Formula  Space group  Method  K0 [GPa]
orthorhombic La4Rh3Pd  Pmm2  r2SCAN meta-GGA  79